Calculated properties

Compound & Symmetry & System & Functional & Remark & Result \\
\hline
substitutional H on an O site (H_O) in low-density amorphous InGaZnO4 (5.53 g/cm³) & - & site-averaged, Fermi level at the conduction band minimum (n-type limit), ½O2 and ½H2 references & DD-PBE0 & a learned potential made the glass; not checked against measurements & E_form, charge state +1 3.55 eV \\
non-crystalline In–Ga–Zn oxide with [In]:[Ga]:[Zn] = 5:1:3 & - & In atom (bonded to 5 O at 2.13 to 2.19 Å), quenched sample no. 1, free of defects & r2SCAN & such values missed their lab check, which had only other elements; a learned potential made the glass; the sign means little, as η is near 1 & ¹¹⁵In NMR quadrupolar coupling parameter C_Q 156 MHz; asymmetry η_Q of the quadrupole coupling tensor 0.99 \\
Nb & Im-3m & jump of one solute Ti atom into a neighboring Nb vacancy, 2.86 Å jump with fractional vector 0.5, 0.5, 0.5 & r²SCAN + a wind-force scattering model & this method missed its lab check; its sign is often wrong in transition metals & electron-wind coefficient K = Z*_wind ρ for current along the jump (negative for a push along the electron flow) 66 uOhm cm \\
gaseous MoF2Cl4 & - & name: tetrachlorodifluoromolybdenum & ωB97M-V//ωB97X-D3(BJ) & - & contribution of chlorine 3p atomic orbitals to the molecular orbital that loses an electron on vertical ionization 100 %; root-mean-square orbital radius r_rms of the electron removed by vertical ionization 2.1 Å \\
fragmentation of adsorbed Al(C2H5)I into AlI and C2H5 adspecies on Al-terminated Al3Ta(110) & - & - & harmonic transition-state theory on rev-vdW-DF2 & this method missed its lab check on barriers; the saddle has no imaginary mode on a rigid slab & lg(k_fwd/s⁻¹) at 200 °C 3.5; lg(k_fwd/s⁻¹) at 300 °C 5.0; lg(k_fwd/s⁻¹) at 400 °C 6.1 \\
amorphous gallium zinc oxide with an atomic Ga:Zn ratio of 1:5 & - & Zn atom (with a share of the trapped electrons; neighbours O at 1.95, 1.98 and 2.08 Å; nearest metal Ga at 2.40 Å; 4.55 Å from the defect) at interstitial H (charge -1; as a hydroxyl; nearest metals Zn at 2.2 Å, Ga at 2.3 Å, Zn at 2.5 Å, Zn at 2.6 Å and Zn at 2.7 Å) & LAK on r²SCAN geometries & such values missed their lab check; a learned potential made the glass; metals trap two of the electrons, and in HSE06 such forms are almost never as stable as charge +1; includes a lasting rearrangement of the glass; the sign means little, as η is near 1 & ⁶⁷Zn quadrupole coupling constant (C_Q) 18.5 MHz; asymmetry η_Q of the quadrupole coupling tensor 0.95 \\
zinc-blende AlAs & F-43m & interstitial Na & r2SCAN & - & sodium Bader net charge at a total defect charge of +1 0.78 e \\
4H-SiC & P63mc & Cr on Si's site, 4H polytype, charge +1, spin 1/2, on the hexagonal site of Si, about C1 symmetry, nucleus: Si with 4 C at 1.88 to 1.90 Å, 3.1 Å from the atom with the most spin, mean of 2 alike & r²SCAN on HSE06 geometries & - & spin density integrated over the atom's Voronoi cell 0.013 electrons \\
2H-aluminum nitride & - & missing aluminum atom, charge -2, spin 1/2, about Cs symmetry, nucleus: Al with 4 N at 1.88 to 1.90 Å, 4.62 Å from the atom with the most spin, mean of 2 alike & PBEsol on HSE06 geometries & the sign means little, as η is near 1 & e²qQ/h of ²⁷Al 1.91 MHz \\
transfer of 2 WOCl4 units from the solid to the gas phase as W2Cl8O2 & - & chain structure, space group I4, 1 formula unit per primitive cell & r²SCAN+rVV10//rev-vdW-DF2 & the same calculation in rev-vdW-DF2 missed its lab check on differences between like compounds & static-lattice sublimation energy 183.3 kJ mol⁻¹; Δ_subH at 298 K 178.3 kJ mol⁻¹ \\
Ti replacing Al at the coincidence interface of NiAl(110) with O-terminated α-quartz SiO2(0001) & - & substitution at the most open Al site, coverage one solute per 1.74 nm², 15 and 8 surface cells matched, relative rotation 30°, SiO2 strained 2.9% and 0.8% & r2SCAN & not checked against measurements; an idealized interface, with no sites tried inside the SiO2; the partner has distorted & E_seg relative to a substitutional site in bulk NiAl (negative if bound) -0.26 eV \\
gaseous SeBr⁺ & - & triplet, cation of: selenium monobromide & ωB97M-V//ωB97X-D3(BJ) & the singlet is spin-contaminated, so the true gap is probably about twice this & singlet–triplet electronic energy gap (E_S − E_T) 0.30 eV \\
the gas-phase ion-pair formation e⁻ + Cu(acac)(PH3) → Cu(PH3)⁺ + acac⁻ + e⁻ & - & acac: acetylacetonato & PBE0-D3(BJ)//ωB97X-D3(BJ) & not checked against measurements & 0 K thermochemical limit for the reaction 7.36 eV \\
the gas-phase dissociation SbO(OH)2⁺ (rearranged) → SbO(OH) + OH⁺ & - & - & ωB97M-V//ωB97X-D3(BJ) & not checked against measurements & D(0 K) 5.72 eV \\
the gas-phase reaction AlH2(EtCp) → AlH + cyclo[C(CH2CH3)CHCH2CHCH] & - & - & optB88-vdW//PBE0-D3(BJ) & the same calculation in ωB97M-V missed its lab check & molar reaction enthalpy at 298 K 188.9 kJ mol⁻¹ \\
gas-phase reaction InMe2(OiPr) → InMe(OiPr) + Me & - & - & ωB97M(2)//PBE0-D3(BJ) & not checked against measurements & bond-breaking enthalpy at 298 K 264.1 kJ mol⁻¹ \\